Calculated properties

Within transition-state theory on ωB97M-V//r2SCAN+rVV10, the reaction O-H* + Zr(NMe2)4 → O-Zr(NMe2)3* + HNMe2 (Zr(NMe2)4 = tetrakis(dimethylamido)zirconium) at a full inhibitor layer of (dimethylamino)trimethylsilane (bound by SiMe3(NMe2) + H* → SiC3H9* + C2H7N; 2.8 per nm²) on a-SiO2 with a surface OH coverage of 4.1 per nm² (1.45 nm² cell, gas at 10 Pa) (remark: not checked against measurements; one patch of a glass that a learned potential made; the slab has a lower form; with estimated vibrations) is found to have a log10 of the net rate per site in s⁻¹, ignoring competing reactions (150 °C) of -14.4, a log10 of the net rate per site in s⁻¹, ignoring competing reactions (250 °C) of -12.9 and a log10 of the net rate per site in s⁻¹, ignoring competing reactions (350 °C) of -11.8.
Within transition-state theory on rev-vdW-DF2//r2SCAN+rVV10, the reaction MeSH → SMe* + H* (by S-H scission, opening one of the surface's Si-N bonds; MeSH = methanethiol) on amorphous Si3N4 with 4.3 NH2 and 4.3 NH per nm² (1.16 nm² cell, gas at 10 Pa) (remark: this method missed its lab check on sticking probabilities; its edge-sharing tetrahedra may be unusually reactive; one patch of a glass that a learned potential made; the product can fall back, so it assumes a further step that takes 1 s; the slab has a lower form; with estimated vibrations) is found to have a log10 of the net rate per site in s⁻¹, ignoring competing reactions (150 °C) of -6.9, a log10 of the net rate per site in s⁻¹, ignoring competing reactions (250 °C) of -7.9, a log10 of the net rate per site in s⁻¹, ignoring competing reactions (350 °C) of -8.6 and a log10 of the net rate per site in s⁻¹, ignoring competing reactions (450 °C) of -9.1.
Within transition-state theory on optB88-vdW//r2SCAN+rVV10, the reaction MoCl5 → MoCl4* + Cl* at a full inhibitor layer of CF3C2H4SH (bound by CF3C2H4SH + OH* → C3H4SF3* + H2O; 2.7 per nm²) on a-Al2O3 with a surface OH coverage of 7.2 per nm² (1.11 nm² cell, gas at 10 Pa) (remark: not checked against measurements; a product has no bond to the surface, and might desorb; a surface atom is drawn up, over an unknown barrier; from a constrained structure, not a true saddle; one patch of a glass that a learned potential made; other bonds change too; the product can fall back, so it assumes a further step that takes 1 s; the slab has a lower form; with estimated vibrations) is found to have a log10 of the net rate per site in s⁻¹, ignoring competing reactions (250 °C) of -2.3, a log10 of the net rate per site in s⁻¹, ignoring competing reactions (400 °C) of -1.1 and a log10 of the net rate per site in s⁻¹, ignoring competing reactions (550 °C) of -3.3.
Within transition-state theory on r2SCAN+rVV10, the reaction Ru(tmm)(CO)3 → Ru(tmm)(CO)2* + CO* (Ru(tmm)(CO)3 = tricarbonyl(trimethylenemethane)ruthenium) at a full inhibitor layer of acetic acid (bound by AcOH → C2H3O2* + ½ H2; 7.4 per nm²) on bare tungsten(110) (1.48 nm² cell, gas at 10 Pa) (remark: not checked against measurements; from a constrained structure, not a true saddle; the final products' energy is unknown; with estimated vibrations) is found to have a log10 of the net rate per site in s⁻¹, ignoring competing reactions (150 °C) of -80.0, a log10 of the net rate per site in s⁻¹, ignoring competing reactions (250 °C) of -65.3 and a log10 of the net rate per site in s⁻¹, ignoring competing reactions (350 °C) of -55.3.
The reaction [CH3O3S]* + HfCl4 → Cl* + [CH3O3S]HfCl3* at a full inhibitor layer of methanesulfonic acid (bound by MeSO3H → CH3SO3* + ½ H2; 5.7 per nm²) on bare ruthenium(0001) (1.57 nm² cell, gas at 10 Pa) was studied in transition-state theory on optB88-vdW//r2SCAN+rVV10 (remark: not checked against measurements; from a constrained structure, not a true saddle; the product can fall back, so it assumes a further step that takes 1 s; the top may be a constrained point on the way into the layer; with estimated vibrations), where its log10 of the net rate per site in s⁻¹, ignoring competing reactions (150 °C) equals -5.8, its log10 of the net rate per site in s⁻¹, ignoring competing reactions (250 °C) equals -4.6 and its log10 of the net rate per site in s⁻¹, ignoring competing reactions (350 °C) equals -4.6.
Within transition-state theory on r2SCAN+rVV10, the reaction O-H* + PCl3 → O-PCl2* + HCl on a-HfO2 with a surface OH coverage of 6.7 per nm² (1.19 nm² cell, gas at 10 Pa) (remark: this method missed its lab check on sticking probabilities; one patch of a glass that a learned potential made; other bonds change too; the adsorbed product is no minimum; with estimated vibrations) is found to have a log10 of the net rate per site in s⁻¹, ignoring competing reactions (150 °C) of 1.7, a log10 of the net rate per site in s⁻¹, ignoring competing reactions (250 °C) of 1.1, a log10 of the net rate per site in s⁻¹, ignoring competing reactions (350 °C) of 0.7 and a log10 of the net rate per site in s⁻¹, ignoring competing reactions (450 °C) of 0.4.
Within transition-state theory on rev-vdW-DF2//r2SCAN+rVV10, the reaction HfCp(NMe2)3 → C11H22HfN3* + H* (by C-H scission; HfCp(NMe2)3 = (cyclopentadienyl)tris(dimethylamido)hafnium) at a full inhibitor layer of butylphosphonic acid (bound by BuPO3H2 → PC4H10O3* + ½ H2; 5.4 per nm²), less one molecule per cell, on bare copper(111) (1.48 nm² cell, gas at 10 Pa) (remark: not checked against measurements; a surface atom is drawn up, over an unknown barrier; from a constrained structure, not a true saddle; the final products' energy is unknown; the inhibitors move aside, over an unknown barrier; the reference layer relaxed to a lower form; with estimated vibrations) is found to have a log10 of the net rate per site in s⁻¹, ignoring competing reactions (150 °C) of -31.0, a log10 of the net rate per site in s⁻¹, ignoring competing reactions (250 °C) of -25.6 and a log10 of the net rate per site in s⁻¹, ignoring competing reactions (350 °C) of -21.9.